With r2SCAN, we obtain for the (001) germanium surface (space group P4₂/mnm, No. 136) (H-terminated 10.0 Å slab) an E_vac − E_VBM of 5.18 eV.
With r2SCAN, we obtain for HfSnS₃Se (space group Imm2, No. 44) an E_form of -1.07 eV atom⁻¹.
With SCAN+rVV10, we obtain for the (010) Ca₂ZrO₄ surface (space group Pbam, No. 55) (14.7 Å thick film) a conduction band minimum below the vacuum level of 1.28 eV.
With HSE06, we obtain for LiZnCdGaSe₄ (space group I4̄, No. 82) a cell volume per atom of 24.7 Å³/atom.
Calculations on InCrFBr₂ (space group P4/mmm, No. 123) with PBEsol+DMFT yield a maximum dynamically screened moment of a d shell in the paramagnetic state of 3.916 Bohr magnetons and a max. instantaneous d moment of 3.952 Bohr magnetons.
With r2SCAN, we obtain for the (112̄0) Ta₃VN₄ surface (space group P6̄m2, No. 187) (7.2 Å thick film) (remark: doubtful) an average nearest-neighbor distance of 2.089 Å, a vertical distance between the film's topmost and bottommost nuclei of 5.730 Å and a separation of the closest pair of atoms of 1.954 Å.
With vdW-DF2, we obtain for Hf₂Nb₂Zn (space group I4/mmm, No. 139) a density of states within about 0.2 eV of the Fermi energy of 1.007 states/eV per atom.
Calculations on tungsten at the niobium position (WNb) in ZrNbRuC (space group P6̄m2, No. 187) (on 1 of 8 sublattice sites) with r2SCAN yield a substitution energy of 0.91 eV.
With PBEsol, we obtain for Zr3Fe2Cu (space group P4/mmm) a density of states within about 0.4 eV of the Fermi energy of 0.840 states/eV per atom.
With r2SCAN, we obtain for ordered SrPd₂Ga₁.₅Al₀.₅ (space group P4̄m2, No. 115) an a-axis length of 4.421 Å and a c of 10.21 Å.
Calculations on the (001) surface of NbW6Mo5 (space group Immm) (13.4 Å film) with LDA (remark: doubtful) yield a density of states within about 0.2 eV of the Fermi energy of 0.668 states/eV per atom.
Calculations on the (101) LaRu₂Sb₂ surface (space group I4/mmm, No. 139) (4.1 Å thick film) with PBEsol yield a density of states within about 0.2 eV of the Fermi energy of 1.128 states/eV per atom.
With PBEsol, we obtain for a neutral niobium monovacancy (VNb) (site 5 of 5) in TaNb₁₄Sb (space group P4/mmm, No. 123) (32-atom supercell) a density of states within about 0.4 eV of the Fermi energy of 1.131 states/eV per atom.
With r2SCAN+rVV10, we obtain for a neutral antimony antisite on the nickel site (SbNi) (next to 8 Ni and 4 Sb) in Ni₆InSb (space group P4/mmm, No. 123) (supercell size: 32 atoms, reference: pure elements) an E_f of 2.93 eV.
With rVV10, we obtain for Mg₂ZnSn₅O₈ (space group Pmm2, No. 25) an E_form of -1.64 eV atom⁻¹.
With HSE06, we obtain for the (11-20) surface of BaCaF2 (space group R-3m) (10.9 Å film) a workfunction of 2.15 eV.
Calculations on a neutral Pt-on-Ag antisite (next to 6 Ag and 6 Pt) in Pt4Ag5 (space group I4/mmm) (27-atom cell) with r2SCAN yield an average outward breathing displacement of the defect's nearest neighbours of -0.011 Å and a greatest distance moved by any host atom of 0.034 Å.
Calculations on the (100) SrNiGa₃ surface (space group I4mm, No. 107) (4.3 Å thick film) with PBEsol yield a density of states within about 0.2 eV of the Fermi energy of 0.714 states/eV per atom.
Calculations on the (100) Y₂Zn₂Al surface (space group P4/mbm, No. 127) (13.8 Å thick film) with r2SCAN+rVV10 yield an E_surf of 1.46 J/m².
With PET-MAD-S 1.6 (machine-learned potential), we obtain for NbMo₃N₄ (space group P3m1, No. 156) a bulk modulus B of 262 GPa.
With r2SCAN, we obtain for plutonium(III) hydride (space group P6₃/mmc, No. 194) a density of states within about 0.4 eV of the Fermi energy of 0.286 states/eV per atom, a spin polarization P close to the Fermi level of 97.09 % and a maximum local spin moment of 4.136 Bohr magnetons.
With PET-OMAD-S (machine-learned potential), we obtain for a neutral lanthanum monovacancy (VLa) (site 2 of 2) in LaZnSi (space group P6₃/mmc, No. 194) (supercell size: 36 atoms, reference: pure elements) an E_f of 3.32 eV.
With PBEsol, we obtain for Nb₃Ru₄Ga (space group R3̄m, No. 166) a bulk modulus B of 253 GPa.
Calculations on CsLiCdTe₂ (space group I4̄m2, No. 119) with PET-OMat-S (machine-learned potential) yield a G_H of 9.24 GPa, an E_Hill of 23.36 GPa, a single-crystal elastic constant C11 of 37.57 GPa, a single-crystal elastic constant C12 of 6.54 GPa, a single-crystal elastic constant C13 of 9.87 GPa and a single-crystal elastic constant C33 of 23.46 GPa.